| compound | symmetry | case | method | result |
|---|---|---|---|---|
| HfPd9Sn2 | P4/mmm | 119Sn Mössbauer spectrum | r²SCAN | δ(Sn) relative to CaSnO3 or SnO2 1.72 mm/s; tin quadrupole splitting Δ -0.04 mm/s; EFG V_zz (Sn) 0.51 ×10²¹ V/m²; electric field gradient asymmetry η at the tin nucleus 0.00 |
| NaCaPuBr6 | P-31c | - | r²SCAN+U | on-site magnetic moment m_Pu 4.81 Bohr magnetons |
| monoclinic BaCa2Zn2 | P2_1/m | - | r²SCAN | magnetic moment 0.00 μB/atom |
| tetragonal InRu5Si2Zr2 | P4/mbm | - | r²SCAN | plasma frequency 2.29 eV; rms Fermi velocity ⟨v_F²⟩^(1/2) 3.10 ×10⁵ m/s; bulk resistivity × electron mean free path 32.3 ×10⁻¹⁶ Ω m²; min. plasma freq. 1.42 eV; maximum Drude plasma frequency 3.43 eV; resistivity × MFP along the best axis 16.4 ×10⁻¹⁶ Ω m² |
| monoclinic CaIn2SnTe4 | P2/m | - | r²SCAN+rVV10 | EFG V_zz (Ca) -0.33 ×10²¹ V/m²; electric field gradient asymmetry η at the calcium nucleus 0.02; size of the Ca NMR quadrupolar coupling C_Q 0.329 MHz; highest pure quadrupole resonance frequency of calcium 0.070 MHz; EFG V_zz (Sn) -2.32 ×10²¹ V/m²; electric field gradient asymmetry η at the tin nucleus 0.86 |
| tetragonal Cu2MnS4Sb | I-42m | - | r²SCAN | d ln M/d ln V 0.50; bulk modulus B 67.4 GPa |
| trigonal La3OS2 | P-3m1 | - | r²SCAN | 3p orbital population per S atom (occupied states) 4.4; sulfur 3p band centre (filled states only, Fermi level at zero) -4.62 eV |
| tetragonal Br5CsMnRb2 | I4/mcm | - | r²SCAN+U+rVV10 | magnetic moment 0.00 μB/atom |
| monoclinic AlNa4O8V3 | C2/m | - | r²SCAN+U | d_NN(Al–O) 1.95 Å; d_NN(V–O) 2.01 Å; d_NN(Na–O) 2.33 Å |
| rhombohedral N2SrU | R-3m | - | r²SCAN | cell volume per atom 16.6 Å3/atom |
| tetragonal Al4Cu4Sr | I4/m | - | r²SCAN | g(E_F) 0.18 per eV per atom |
| tetragonal Ca2CoNZn | P4/mmm | - | r²SCAN | resistivity–mean free path product along the worst axis 18.9 ×10⁻¹⁶ Ω m² |
| tetragonal Ba2Bi3La4N2 | I4/mmm | - | r²SCAN+rVV10 | d_NN(La–N) 2.54 Å; d_NN(Ba–N) 2.75 Å; d_NN(La–Bi) 3.40 Å |
| monoclinic Ga2Ni3Pt2 | C2/m | - | r²SCAN | DOS at E_F with SOC 0.64 per eV per atom |
| Hägg carbide (C2Fe5) | - | - | r²SCAN | mean Bader basin volume V_Bader of Fe 9.6 Å3; mean Bader basin volume V_Bader of C 8.8 Å3 |
| monoclinic Cu7La3Si4 | C2/m | - | r²SCAN | plasma frequency 2.66 eV; rms Fermi velocity ⟨v_F²⟩^(1/2) 3.62 ×10⁵ m/s; bulk resistivity × electron mean free path 27.3 ×10⁻¹⁶ Ω m²; min. plasma freq. 1.94 eV; maximum Drude plasma frequency 3.48 eV; resistivity × MFP along the best axis 17.1 ×10⁻¹⁶ Ω m² |